First-principles data

Calculations on Al₂GaBAs₄ (Pmm2) with DFT-PBEsol yield a hole conductivity effective mass (directional harmonic mean) of 0.177 m0, a Hill-averaged shear modulus GH of 48.63 GPa, a VRH Young's modulus of 121.6 GPa, a highest Γ-point phonon frequency of the simulation cell of 586.1 cm-1, a Poisson's ratio (Hill) of 0.251 and an empirical Vickers hardness estimate of 7.342 GPa. With PET-OMat-S+D3(BJ) (machine-learned potential), we obtain for CdI2-type HfSe₂ an average volume per atom of 24 A^3/atom.